| compound | symmetry | case | functional | remark | CBM effective mass [m₀] |
|---|---|---|---|---|---|
| tetragonal ordered Ba0.5Sr0.5TiO3 | P4/mmm | at 3 gigapascals | PBEsol+U | - | 0.60 |
| rhombohedral Pb3Si3N8 | R3 | - | PBE | doubtful: the gap is so narrow that the bands may be inverted | 0.14 |
| rhombohedral Rb2TeCl3Br3 | R3m | [11-20] axis strained uniaxially by +3% | PBEsol | doubtful | 0.47 |
| Zn2SiMoO7 | Cm | on the lattice of Cd2SiMoO7 | PBEsol | - | 2.78 |
| rhombohedral TiRuO3 (titanium ruthenium oxide) | R3c | at 2.5 gigapascals | PBEsol | - | 0.84 |
| GaTe | - | sheet, on the lattice of GaSe | PBE+D3(BJ) | - | 0.27 |
| orthorhombic W2MoO9 (tungsten molybdenum oxide) | Cmmm | shear strain of +1.5% between the [100] and [010] directions | PBE | doubtful | 0.23 |
| MgSn5O6 | Pm | at 2.5 GPa | r2SCAN+D3(BJ) | - | 0.47 |
| orthorhombic ordered W0.75Mo0.25Se2 | Pmm2 | (010) in-plane biaxial strain of +1.5%, no out-of-plane cell relaxation | GFN1-xTB (tight binding) | doubtful | 0.96 |
| orthorhombic Ba2BiTaO6 (barium bismuth tantalum oxide) | Amm2 | - | r²SCAN | doubtful | 8.19 |
| rhombohedral PbSiC2 | R3m | ε_biax = -3% in the (0001) plane | PBE | - | 0.27 |
| orthorhombic KLaZr2O6 (potassium lanthanum zirconium oxide) | Pmma | ε_biax = +0.75% in the (001) plane | PBE | doubtful | 0.73 |
| monoclinic SnGeSi4O12 | C2 | - | PBE | - | 0.66 |
| Zn2SSe | P3m1 | - | r²SCAN | - | 0.17 |
| monoclinic HfPtS4 (hafnium platinum sulfide) | P2/m | +3% [100] uniaxial strain, lateral dimensions fixed | PBE+D3(BJ) | - | 0.43 |
| tetragonal Ge2Si | I-4m2 | - | LDA | - | 0.26 |